Calculated properties

formula & symmetry & system & method & remark & E_f [eV per atom] & expt. \\
\hline
TaZn2 intermetallic & Fd-3m & - & mBEEF & - & -0.07 & - \\
zirconium vanadium molybdenum nitride (ZrVMoN3) & I4mm & - & SCAN & doubtful: it includes the strain energy of another functional's geometry & -1.05 & - \\
Pb3Se2Te2Zn & R3m & - & HSE06 & - & -0.47 & - \\
FeMg6Ge2 & P-62m & - & AM05 & - & 0.00 & - \\
Hf3S7SeZr & P3m1 & - & PET-OMat-S+D3(BJ) (machine-learned potential) & - & -1.65 & - \\
Cd4MnSe4Te & I-4 & - & HSE06 & - & -0.78 & - \\
Au2BaCl2S2Sr & P4mm & - & PBEsol & - & -1.33 & - \\
lutetium platinum arsenide (LuPt5As) & P4/mmm & - & OFR2 & - & -0.76 & - \\
potassium silver chloride (KAgCl3) & R-3c & initialized in the R-3c phase & PBEsol & - & -1.09 & - \\
Ca4ZnCu5In2 intermetallic & Amm2 & - & r2SCAN & - & -0.23 & - \\
lanthanum lead hafnium oxide (La2PbHfO6) & R3 & - & vdW-DF-C09 & doubtful: it includes the strain energy of another functional's geometry & -3.27 & - \\
C2H7N3Se2 & P-1 & - & rVV10 & - & 0.01 & - \\
scandium iron aluminum carbide (Sc2FeAlC) & P4/mmm & - & HSE06 & - & -0.21 & - \\
Sc3FeIn intermetallic & Pm-3m & - & r2SCAN & - & -0.01 & - \\
Zr2WC2 & P4/mbm & - & r2SCAN+SOC & - & -0.37 & - \\
barium silver copper antimonide (BaAgCuSb2) & P4/nmm & - & r2SCAN & - & -0.58 & - \\
cadmium aluminum gallium sulfide (Cd2Al3GaS8) & C2 & - & HSE06 & - & -1.02 & - \\
titanium platinum selenide (TiPt2Se6) & C2/m & - & LDA & - & -0.58 & - \\
LaIn2 intermetallic & P6/mmm & - & SCAN+rVV10 & - & -0.73 & - \\
CoNiAl2 intermetallic & I4/mmm & - & LDA & doubtful: it includes the strain energy of another functional's geometry & -0.67 & - \\
Y3MnAl3Ga2 intermetallic & P-62m & - & r2SCAN & - & -0.64 & - \\
indium oxide (In2O) & P-3m1 & - & r2SCAN+rVV10 & doubtful: it includes the strain energy of another functional's geometry & -0.79 & - \\
Li8Ga intermetallic & I4/mmm & - & PET-OMat-S (machine-learned potential) & doubtful: it relaxed to a cell whose proportions differ from the given one's by over 8% & -0.10 & - \\
IrPt intermetallic & R-3m & - & PBEsol & - & 0.08 & - \\
Cr3Fe3Ge2 & R32 & - & PBEsol & - & -0.04 & - \\
Re7Fe intermetallic & Fm-3m & - & MS-PBEl & doubtful: it includes the strain energy of another functional's geometry & 0.08 & - \\
hafnium zirconium oxide (HfZrO4) & Cmmm & - & MACE-MPA-0+D3(BJ) (machine-learned potential) & - & -3.64 & - \\
tin selenide (SnSe2) & P63/mmc & - & rev-vdW-DF2 & - & -0.15 & SnSe2 (P-3m1): formation enthalpy -125 kJ/mol, or -0.432 eV/atom (298 K) \\
S2Sc2Te & Immm & - & HSE06 & - & -1.89 & - \\
Ag2HgSe4Si & Pmn21 & - & r2SCAN & - & -0.32 & - \\
LiMgSc8Au2Zn4 & P2/m & - & PBEsol & - & -0.39 & - \\
KNaThCl6 & Cm & - & MACE-MPA-0 (machine-learned potential) & - & -2.19 & - \\